Calculated properties

- initially uncovered monoclinic-phase HfO₂ (1̄11) facet following adsorption of 3.1 HCl per square nanometre, removal of one surface atom as H2O(g), surface area of 1.31 nm² per cell: HSE06//r2SCAN+rVV10 (remark: not checked against measurements; a rebuilt layer, which a real surface needn't reach; an upper bound) E_rem, lowest value among the sites found, any ligands sourced from the surface 1.11 eV
- β-Si₃N₄(0001) (6.0 OH nm⁻², 6.0 NH nm⁻²) covered with 0.7 nm⁻² of adsorbed HF, removal of one surface atom as NH3(g), surface area of 1.50 nm² per cell: RPBE//r2SCAN+rVV10 (remark: not checked against measurements; an upper bound; the starting surface has a lower form) E_rem, lowest value among the sites found, any ligands sourced from the surface 3.65 eV